Calculated properties

[r2SCAN+rVV10] CsRb2InCl6 in P21/c: NN In–Cl separation = 2.51 angstrom, NN Rb–Cl separation = 3.21 angstrom, NN Cs–Cl separation = 3.32 angstrom
[r²SCAN] ScIrSi3 in I4mm: NN Ir–Si separation = 2.28 angstrom, NN Sc–Si separation = 2.96 angstrom
[r²SCAN] LuBiCd2O6 in R-3: NN Bi–O separation = 2.10 angstrom, NN Cd–O separation = 2.19 angstrom, NN Lu–O separation = 2.21 angstrom
[r²SCAN] ZrW3Fe8 in P3m1: shortest Fe–Fe bond length = 2.38 angstrom, NN W–Fe separation = 2.70 angstrom, NN Zr–Fe separation = 2.84 angstrom
[r²SCAN] Ho3Al5O12 in Ia-3d: NN Al–O separation = 1.76 angstrom, NN Ho–O separation = 2.30 angstrom
[r2SCAN+rVV10] CsRbAuAs in P21/m: NN Au–As separation = 2.50 angstrom, NN Rb–As separation = 3.54 angstrom, NN Cs–Rb separation = 3.64 angstrom
[r²SCAN] GdCuGe in P63/mmc: NN Cu–Ge separation = 2.43 angstrom, NN Gd–Cu separation = 3.09 angstrom
[r2SCAN+U] Ba3BiFe2O8 in P-3m1: NN Fe–O separation = 1.78 angstrom, NN Bi–O separation = 2.23 angstrom, NN Ba–O separation = 2.40 angstrom
[r²SCAN] V6Mo in C2/m: shortest V–V bond length = 2.56 angstrom, NN V–Mo separation = 2.58 angstrom
[r²SCAN] AuAl5S8 in F-43m: NN Al–S separation = 2.33 angstrom, NN Au–S separation = 2.39 angstrom
[r²SCAN] Mg5Ni6Al in Immm: NN Ni–Al separation = 2.48 angstrom, NN Mg–Ni separation = 2.56 angstrom
[r²SCAN] Hf3Rh4Si4 in Immm: NN Rh–Si separation = 2.35 angstrom, NN Hf–Si separation = 2.80 angstrom
[r²SCAN] HfZr2Ru3 in P4/mmm: NN Hf–Ru separation = 2.80 angstrom, NN Zr–Ru separation = 2.82 angstrom
[r2SCAN+U] KUCl5 in C2/c: NN U–Cl separation = 2.57 angstrom, NN K–Cl separation = 3.14 angstrom
[r²SCAN] Ni5Ir3 in P4/mmm: shortest Ni–Ni bond length = 2.44 angstrom, NN Ni–Ir separation = 2.58 angstrom, shortest Ir–Ir bond length = 2.66 angstrom
[r²SCAN] CaGaF6 in Fm-3m: NN Ga–F separation = 1.88 angstrom, NN Ca–F separation = 2.24 angstrom
[r²SCAN] Cu2Zn3 in Imma: NN Cu–Zn separation = 2.50 angstrom
[r²SCAN] CaAu3Sb2 in Immm: NN Au–Sb separation = 2.67 angstrom, NN Ca–Au separation = 3.01 angstrom
[r²SCAN] Ca2BiGaO6 in P21/c: NN Ga–O separation = 2.00 angstrom, NN Bi–O separation = 2.10 angstrom, NN Ca–O separation = 2.33 angstrom
[r2SCAN+U] NaNb2WO8 in P-1: NN Nb–O separation = 1.88 angstrom, NN W–O separation = 1.89 angstrom, NN Na–O separation = 2.19 angstrom
[r²SCAN] TlOsO4 in I41/a: NN Os–O separation = 1.74 angstrom, NN Tl–O separation = 2.87 angstrom
[r²SCAN] FeNi3 in R-3m: shortest Fe–Fe bond length = 2.48 angstrom, shortest Ni–Ni bond length = 2.48 angstrom
[r²SCAN] Y7S in Cmcm: NN Y–S separation = 2.84 angstrom, shortest Y–Y bond length = 3.47 angstrom
[r2SCAN+rVV10] Rb2TcCl6 in Fm-3m: NN Tc–Cl separation = 2.36 angstrom, NN Rb–Cl separation = 3.49 angstrom
[r²SCAN] hydroboracite (CaMgB6O8(OH)6·3H2O): NN H–O separation = 0.97 angstrom, NN B–O separation = 1.37 angstrom, NN Mg–O separation = 2.02 angstrom, NN Ca–O separation = 2.34 angstrom
[r²SCAN] Ni8Ge in I4/mmm: shortest Ni–Ni bond length = 2.44 angstrom, NN Ni–Ge separation = 2.49 angstrom
[r²SCAN] Sr3Ga4Sn4 in Immm: shortest Ga–Ga bond length = 2.40 angstrom, NN Ga–Sn separation = 2.64 angstrom, NN Sr–Sn separation = 3.56 angstrom, NN Sr–Ga separation = 3.58 angstrom
[r²SCAN] YSc2Mg in I4/mmm: NN Y–Mg separation = 3.26 angstrom, shortest Sc–Sc bond length = 3.27 angstrom
[r²SCAN] MgZr2Zn in Cm: NN Mg–Zn separation = 2.70 angstrom, NN Zr–Zn separation = 2.89 angstrom
[r2SCAN+rVV10] K2Li2UTe4 in C2/m: NN Li–Te separation = 2.75 angstrom, NN U–Te separation = 3.06 angstrom, NN K–Te separation = 3.57 angstrom
[r2SCAN+U] KNi(SeO4)2 in P-1: NN Se–O separation = 1.61 angstrom, NN Ni–O separation = 1.89 angstrom, NN K–O separation = 2.79 angstrom
[r²SCAN] Ca2MnIr2 in C2/c: NN Mn–Ir separation = 2.50 angstrom, NN Ca–Ir separation = 3.01 angstrom